DFT results

AgYF4 (Pnma), (102) surface plane by DFT-r2SCAN -> E_surf 0.58 J m-2
IrMo (P4/mmm) by DFT-r2SCAN -> formation energy -0.32 eV per atom